The (10-10) face of NiAs-type nickel(II) telluride (space group P63/mmc, no. 194) (13.8 Å thick) was studied in DFT-PBEsol, where its density of states within about 0.2 eV of the Fermi energy equals 0.631 states/eV per atom.
Within PBE+D3(BJ), a sheet of WPI (space group P63mc, no. 186) (1-layer slab) is found to have a density of states within about 0.2 eV of the Fermi energy of 0.584 states/eV per atom.
TiTaO4 (space group Cmmm, no. 65) was studied in r2SCAN+rVV10, where its density of states within about 0.2 eV of the Fermi energy equals 0.443 states/eV per atom, its spin polarization ratio near the Fermi energy equals 72.84 % and its maximum site-projected spin moment equals 0.526 μ_B.
NiAs-type nickel bismuthide was studied in DFT-PBEsol, where its density of states within about 0.2 eV of the Fermi energy equals 0.627 states/eV per atom and its mean magnitude of the group velocity on the Fermi surface equals 6.264 10⁵ m/s.